Computed values

| Formula | Space group | Case | Functional | Remark | Result | measured |
|---|---|---|---|---|---|---|
| 1T-RhTe₂ | - | (101̄0) surface, 10.2 Å film | PBEsol | - | mean nearest-neighbor separation 2.571 angstrom; extent of the slab's atomic coordinates along the surface normal 8.509 angstrom; shortest interatomic distance 2.533 angstrom | - |
| Nb₂TiCN₂ | P3̄m1, no. 164 | - | PBE | - | unit cell dimension a 3.101 angstrom; unit-cell parameter c 7.624 angstrom | - |
| ZrSSe | P63mc | P substituting for S, 1 in 8 | r2SCAN | doubtful | DOS near EF (about ±0.4 eV) 0.256 states/eV per atom | - |
| SnTaSe₄ | P2/m, no. 10 | - | r2SCAN+rVV10 | - | DOS near EF (about ±0.4 eV) 0.321 states/eV per atom | - |
| ordered Sn₀.₅Ge₀.₅O | P4/nmm, no. 129 | F substituting for O (F_O) (next to 4 Sn), 1 in 16 | MS2 | doubtful: it includes the strain energy of another functional's geometry | substitution energy 0.63 eV | - |
| monoclinic CoGe | C2/m, no. 12 | - | r2SCAN | doubtful: it includes the strain energy of another functional's geometry | E_form -0.05 eV per atom | - |
| PbAl₅Ba₅ | P6̄m2, no. 187 | Zn substituting for Al (Zn_Al) (3-fold site), 1 in 15 | PBEsol | - | DOS near EF (about ±0.4 eV) 0.510 states/eV per atom | - |
| chalcopyrite CuGaSe2 | I-42d | (110) surface, 5.9 Å film | PBE | doubtful: it includes the strain energy of another functional's geometry | E_surf 0.29 J m⁻² | - |
| VTaF | Cm, no. 8 | - | LDA | - | E_form -0.99 eV per atom | - |
| Al₆P₂As₃Sb | Cm, no. 8 | (010) surface, 12.1 Å film | PET-OMat-S+D3(BJ) (machine-learned potential) | - | E_surf 0.89 J m⁻² | - |
| NiPd | R3̄m, no. 166 | (112̄0) surface, 6.6 Å film | PBEsol | - | workfunction 4.63 eV | - |
| NbYO₄ | P2/c, no. 13 | neutral Nb-site vacancy (V_Nb), 24-atom cell | SCAN | - | total magnetic moment per cell 5 μ_B; largest single-site spin moment (m_max) 0.800 μ_B | - |
| SnSiGe2O8 | Pmmm | - | PBEsol | - | E_form -1.92 eV per atom | - |
| 2H-SiC | P63mc | (10-10) surface, 8.0 Å film, hydrogen-capped | PBEsol | - | computed band gap 2.81 eV | bulk SiC (2H, P63mc): band gap 3.3 eV (298 K, indirect, approximate) |
| Ge₅Si₇ | P3m1, no. 156 | Al substituting for Si (Al_Si) (site 4 of 7), 1 in 21 | PBE | - | unit cell dimension a 3.968 angstrom; unit-cell parameter c 19.34 angstrom; mean distance between the dopant and its 4 nearest neighbours 2.470 angstrom; relative variation of the volume per atom 0.706 % | - |
| MnLi₂F₆ | P4₂/mnm, no. 136 | neutral Li-site vacancy (V_Li), 36-atom cell | PBEsol | - | mean outward relaxation of the nearest neighbours around the defect 0.057 angstrom; maximum displacement of a host atom from its unrelaxed position 0.125 angstrom | - |